Calculated properties

formula; system; functional; remark; log10 k at 100 °C (high-pressure limit, k in cm³ molecule⁻¹ s⁻¹); log10 k at 200 °C (high-pressure limit, k in cm³ molecule⁻¹ s⁻¹); log10 k at 300 °C (high-pressure limit, k in cm³ molecule⁻¹ s⁻¹); log10 k at 400 °C (high-pressure limit, k in cm³ molecule⁻¹ s⁻¹)
gas-phase ligand exchange Pt(CH3)2(cod) + SiH3N(CH3)2 → Pt(N(CH3)2)(CH3)(cod) + SiH3CH3; cod: 1,5-cyclooctadiene; transition-state theory with Eckart tunneling on r²SCAN-D4//ωB97X-D3(BJ); not checked against measurements; -39.4; -34.8; -31.8; -29.7
metathesis reaction TiBr4 + In(CH3)3 → Ti(CH3)Br3 + In(CH3)2Br in the gas phase; -; transition-state theory with Eckart tunneling on PW6B95-D3(BJ)//ωB97X-D3(BJ); "not checked against measurements; part of the path wasn't followed, so the barrier may be higher"; -15.8; -15.7; -15.6; -15.5
metathesis reaction BBr3 + SiH2I2 → BBr2I + SiH2BrI in the gas phase; -; transition-state theory with Eckart tunneling on PBE0-D3(BJ)//ωB97X-D3(BJ); not checked against measurements; -29.0; -26.1; -24.2; -22.8
metathesis reaction SiH2(OCH3)2 + BH3 → SiH3OCH3 + BH2OCH3 in the gas phase; -; transition-state theory with Eckart tunneling on r²SCAN-D4//ωB97X-D3(BJ); "not checked against measurements; overstated, as the saddle lies below the reactants"; -11.3; -11.8; -12.2; -12.4
Al(N(CH3)2)3(g) + CH3(g) → Al(CH3NCH2)(N(CH3)2)2(g) + CH4(g); -; transition-state theory with Eckart tunneling on ωB97M-V//ωB97X-D3(BJ); -; -17.1; -16.2; -15.6; -15.2
gas-phase silylation NbH3Cp2 + Si2H6 → NbH2(SiH3)Cp2 + SiH4; -; transition-state theory with Eckart tunneling on PW6B95-D3(BJ)//ωB97X-D3(BJ); not checked against measurements; -38.1; -33.2; -29.9; -27.6
gas-phase formation of Ga(CH3)(OH)2 and CH4 from Ga(CH3)2(OH) and H2O by protonolysis; -; transition-state theory with Eckart tunneling on CCSD(T)//ωB97X-D3(BJ); "the same calculation in ωB97M-V missed its lab check on rates; its basis overbinds saddles with such heavy atoms, so the barrier is probably too low"; -21.7; -20.1; -18.9; -18.1
Mo(C6H6)(CO)2 + H2O → MoH(C6H6)(OH)(CO)2 (gas phase, oxidative addition); -; transition-state theory with Eckart tunneling on PW6B95-D3(BJ)//ωB97X-D3(BJ); "the same calculation in ωB97M-V missed its lab check on rates; may be far slower at low pressure"; -18.9; -17.7; -16.9; -16.3
protonolysis reaction AlH(CH3)2 + CH3C(O)OH → Al(CH3C(O)O)(CH3)2 + H2 in the gas phase; -; transition-state theory with Eckart tunneling on ωB97M-V//ωB97X-D3(BJ); "this method missed its lab check on rates; in ωB97M-V at 300 °C it's limited by collisions, so only an upper bound; overstated, as the saddle lies below the reactants"; -9.4; -9.3; -9.3; -9.3
abstraction reaction AlH(CH3)2 + O → AlH(CH2)(CH3) + OH in the gas phase; -; transition-state theory with Eckart tunneling on ωB97M-V//ωB97X-D3(BJ); "in ωB97M-V at 300 °C it's limited by collisions, so only an upper bound; overstated, as the saddle lies below the reactants; the pair may be trapped as a complex"; -9.2; -9.2; -9.1; -9.1
the gas-phase oxidative addition RuCl2(CO)2 + CH4 → RuH(CH3)Cl2(CO)2; -; transition-state theory with Eckart tunneling on ωB97M-V//ωB97X-D3(BJ); "this method missed its lab check on rates; a lower saddle may exist; may be far slower at low pressure"; -32.3; -28.2; -25.5; -23.5
gas-phase abstraction Ti(CH3CH(CH3)O)4 + CH3 → Ti(CH3CH(CH2)O)(CH3CH(CH3)O)3 + CH4; -; transition-state theory with Eckart tunneling on PBE0-D3(BJ)//ωB97X-D3(BJ); not checked against measurements; -18.1; -17.3; -16.7; -16.2